Simulation summary

Calculations on BaYCo2O5 in P4/mmm (no spin) with MGGAC yield a density of states within about 0.2 eV of the Fermi level of 0.227 states/eV per atom. Calculations on CuPo in F-43m with HSE06 yield a density of states within about 0.2 eV of the Fermi level of 0.646 states/eV per atom, a mean Fermi velocity of 7.300 10⁵ m/s, an elastic constant C11 of 46.36 GPa, an elastic constant C12 of 51.33 GPa and an elastic constant C44 of -0.55 GPa. Calculations on intermetallic V2NbCu3 in P4/mmm with rev-vdW-DF2 yield a density of states within about 0.2 eV of the Fermi level of 1.057 states/eV per atom. Calculations on body-centered cubic elemental silver (+1.2% uniaxial strain parallel to [001]) with LDA yield a density of states within about 0.2 eV of the Fermi level of 0.285 states/eV per atom, a mean Fermi velocity of 13.65 10⁵ m/s, an energy relative to the unstrained cell of -1.076 meV/atom and a uniaxial stress, positive in tension of -1.330 GPa. Calculations on sudovikovite (platinum(IV) selenide) with r²SCAN+D3(BJ) yield a density of states within about 0.2 eV of the Fermi level of 0.159 states/eV per atom and a mean Fermi velocity of 3.381 10⁵ m/s. With LDA, we obtain for manganese aluminum in P4/mmm (-1.5% uniaxial strain parallel to [001]) a density of states within about 0.2 eV of the Fermi level of 0.693 states/eV per atom, a mean Fermi velocity of 3.966 10⁵ m/s, a spin polarisation near the Fermi level of -37.57 %, a largest spin moment on one atom of 1.975 μB, an energy relative to the unstrained cell of 0.516 meV/atom and a uniaxial stress, positive in tension of -0.710 GPa. When unstrained MnAl (τ, P4/mmm) is measured, the ordered moment is 1.94 μB (for Mn). Calculations on LiScTaCoCu2Al3 in Pm with HSE06 yield a density of states within about 0.2 eV of the Fermi level of 0.456 states/eV per atom. With MS2, we obtain for intermetallic BaPdGa6 in P4/mmm ((001) biaxial strain, ε = +2%) a density of states within about 0.2 eV of the Fermi level of 0.375 states/eV per atom. Calculations on intermetallic Hf2Ni3CuGa2 in P3m1 (+1.5% uniaxial strain parallel to [0001]) with r²SCAN yield a density of states within about 0.2 eV of the Fermi level of 0.375 states/eV per atom, an energy relative to the unstrained cell of 2.365 meV/atom and a uniaxial stress, positive in tension of 3.487 GPa. Calculations on intermetallic Y3Ir2AgIn3 in P-62m (at 8 GPa) with HSE12s yield a density of states within about 0.2 eV of the Fermi level of 0.484 states/eV per atom. Calculations on AgAu2InSb2 in P-4m2 with WC yield a density of states within about 0.2 eV of the Fermi level of 0.349 states/eV per atom. Calculations on In5P2Sb3 in Immm (+1.12% shear strain between [100] and [001]) with r²SCAN yield a density of states within about 0.2 eV of the Fermi level of 0.505 states/eV per atom, an energy relative to the unstrained cell of 0.281 meV/atom and a shear stress of 0.328 GPa. With HSE06, we obtain for intermetallic CuFeBi in P4/nmm (+1.6% strain along the [001] axis, no transverse cell relaxation) a density of states within about 0.2 eV of the Fermi level of 0.265 states/eV per atom, a spin polarisation near the Fermi level of 2.62 % and a largest spin moment on one atom of 3.108 μB. Calculations on Mn2Co5Pt in P4mm with LDA yield a density of states within about 0.2 eV of the Fermi level of 1.459 states/eV per atom, a spin polarisation near the Fermi level of -9.71 % and a largest spin moment on one atom of 2.999 μB. With r²SCAN+rVV10, we obtain for intermetallic AuPd4In in Cmmm a density of states within about 0.2 eV of the Fermi level of 0.372 states/eV per atom. Calculations on intermetallic Nb3Ga2 in P4/mbm (in the unit cell of Nb3Sn2) with TASK yield a density of states within about 0.2 eV of the Fermi level of 0.435 states/eV per atom.